First-principles data

compound & symmetry & system & measured & theory & remark & result \\
\hline
Ga1 In1 Te1 & #156 & -2% axial strain in the [0001] direction & - & PET-OMAD-S (machine-learned potential) & - & E$_{strain}$ 0.467 meV/atom; uniaxial tensile stress (negative in compression) -0.331 GPa \\
CdZn3Se3Te & Cm & - & - & WC & - & cell volume per atom 25.9 Å^3/atom \\
Sc2ZrN3 & Immm & -1.5% uniaxial strain along [010] & - & SevenNet-l3i5 (machine-learned potential) & - & lowest ω$_{opt}$(Γ) (< 0 if imaginary) 167.3 1/cm \\
In1 La1 Ni2 & #166 & - & - & HSE06 & - & cell volume per atom 20.0 Å^3/atom \\
Ba1 Pb1 S2 & #166 & - & - & r2SCAN & - & max. Γ phonon freq. (computed cell) 234.7 1/cm \\
Ge1 Mn3 & #139 & +1% biaxial strain parallel to (100) & unstrained Ge1 Mn3 (D0_22, I4/mmm): saturation moment per atom = 0.23 μB (298 K, composition Mn3.4Ge) & LDA & not the ground state & magnetic moment per atom 1.05 Bohr magnetons per atom \\
Ge3 Sb2 Se2 Te4 & #160 & - & - & r2SCAN+rVV10 & doubtful: the gap is so narrow that the bands may be crossed or inverted & calculated VBM–CBM gap 0.11 eV \\
Au2 Ba1 Se1 Si1 Te3 & #1 & - & - & PBEsol & - & G$_H$ 10.51 GPa; VRH Young's modulus 27.89 GPa; VRH Poisson's ratio 0.327; longitudinal wave speed c$_L$ in a polycrystal 2.400 km/s; v$_t$ (polycrystal) 1.216 km/s \\